Calculations on the Si_C defect (6-fold site) in trichromium dicarbide (space group Cmcm) (substituted fraction x = 1/12) with r²SCAN yield an a-axis lattice constant of 2.846 Å, a unit cell dimension b of 9.300 Å, a length of lattice vector c of 6.967 Å, a mean dopant-site bond length (CN = 6) of 2.200 Å and a ΔV_atom/V_atom of 4.564 %.
With r²SCAN, we obtain for the Sn_Ge defect (site 2 of 2) in Co₂Ge₃O₈ (space group C2/m) (substituted fraction x = 1/6) an a-axis lattice constant of 9.712 Å, a unit cell dimension b of 5.839 Å, a length of lattice vector c of 4.962 Å, a mean dopant-site bond length (CN = 6) of 2.054 Å and a ΔV_atom/V_atom of 2.902 %.
Calculations on Cu3BiS4 (space group P-43m) with DFT-LDA yield a density of states N(E) averaged over approximately EF ± 0.4 eV of 0.609 states/eV per atom.
Calculations on the neutral V_Zn defect (site 4 of 4) in ordered Cd₀.₁₂₅Zn₀.₈₇₅O (space group Pmm2) (relative to the pure elements, supercell of 32 atoms) with TM (remark: doubtful: it includes the strain energy of another functional's geometry) yield a defect formation enthalpy ΔHf of 5.5 eV.
Calculations on In4Al3P3As4 (space group Cm) with r²SCAN yield an a-axis lattice constant of 7.144 Å, a unit cell dimension b of 4.124 Å and a length of lattice vector c of 23.74 Å.
Calculations on VCr₈ (100) (space group I4/mmm) (4.2 Å slab) with r²SCAN (remark: doubtful) yield a spin polarisation in the vicinity of the Fermi level of -18.54 % and a largest local spin magnetic moment μ_spin of 3.599 Bohr magnetons.
With r2SCAN+D3(BJ), we obtain for the Cu_Ge defect (site 3 of 3) in triclinic CaGe₂O₅ (substituted fraction x = 1/8) (remark: doubtful: it includes the strain energy of another functional's geometry) a substitution energy of 6.1 eV.
Calculations on Sc₅SbTe₄ (100) (space group I4/m) (9.2 Å slab) with r²SCAN yield a γ_surf of 0.6 J/m2.
With GGA-PBEsol, we obtain for Pt₃AuZn₄ (space group P4/mmm) a density of states N(E) averaged over approximately EF ± 0.2 eV of 0.245 states/eV per atom, a GH of 56.58 GPa, an aggregate Young's modulus Y (VRH) of 153.8 GPa, a C11 of 276.4 GPa, a C12 of 125.0 GPa and a C13 of 158.6 GPa.
Calculations on the (010) surface of Mg2SSe (space group Pmmn) (10.6 Å film) with SCAN yield a VBM depth below vacuum of 5.3 eV.
With GGA-PBEsol, we obtain for the (101) surface of rutile SnO2 (space group P42/mnm) (5.3 Å film) a computed smallest direct gap of 0.975 eV. In experiments on bulk SnO2 (tetragonal, P42/mnm), the band gap is 3.6 eV.
Calculations on alpha-PbO2-type magnesium difluoride (010) (5.6 Å slab) with GGA-PBEsol yield a CBM depth below vacuum of 2.3 eV.